Calculated properties

[r²SCAN] Ga2 W1 Zr6 (P-62m): DOS(E_F) = 0.62 per eV per atom
[r²SCAN+rVV10] Mg1 Se4 Sn3 (R-3m): DOS(E_F) = 0.014 per eV per atom
[r²SCAN] Cr4 Rh1 Ta5 (P4/mmm): DOS(E_F) = 0.58 per eV per atom
[r²SCAN] Au1 Fe2 Pd9 (P4/mmm): DOS(E_F) = 0.66 per eV per atom
[r²SCAN] Mg8AgZn2 (C2/m): DOS(E_F) = 0.30 per eV per atom
[r²SCAN+rVV10] CaBi4 (C2/c): DOS(E_F) = 0.39 per eV per atom
[r²SCAN+rVV10] As1 Se2 Sn6 Te3 (C2/m): DOS(E_F) = 0.32 per eV per atom
[r²SCAN] Ni2 P2 Y1 (P4/nmm): DOS(E_F) = 0.30 per eV per atom
[r²SCAN] Sc4Zn3Si (R-3m): DOS(E_F) = 0.65 per eV per atom
[r²SCAN] TmHg3 (P63/mmc): DOS(E_F) = 0.43 per eV per atom
[r²SCAN] Gd1 Ni4 Y3 (Pm): DOS(E_F) = 0.70 per eV per atom
[r²SCAN] In (R-3m): DOS(E_F) = 0.39 per eV per atom
[r²SCAN] Cu2 Rh1 Y1 (I4/mmm): DOS(E_F) = 0.25 per eV per atom
[r²SCAN] Sc3Pt2Si4 (C2/m): DOS(E_F) = 0.38 per eV per atom
[r²SCAN] beta-LaYbS3: DOS(E_F) = 0.16 per eV per atom
[r²SCAN] Ni1 Rh1 Sc1 Si2 (I-4m2): DOS(E_F) = 0.56 per eV per atom
[r²SCAN+rVV10] Ag1 K4 Pu3 Se8 (R-3m): DOS(E_F) = 0.67 per eV per atom
[r²SCAN] Ca1 Pd15 Y4 (P4/mmm): DOS(E_F) = 0.45 per eV per atom
[r²SCAN] P2 Sc4 Se1 (R-3m): DOS(E_F) = 0.48 per eV per atom
[r²SCAN] Ag1 Ru1 Y4 (F-43m): DOS(E_F) = 1.26 per eV per atom
[r²SCAN] B2 Cs1 Pt2 (C2/m): DOS(E_F) = 0.19 per eV per atom
[r²SCAN] Au2 Cu1 Mg1 (Fm-3m): DOS(E_F) = 0.27 per eV per atom
[r²SCAN] Ge1 Ir1 La1 (I41md): DOS(E_F) = 0.38 per eV per atom
[r²SCAN] GdRuGa3 (Pm-3m): DOS(E_F) = 0.36 per eV per atom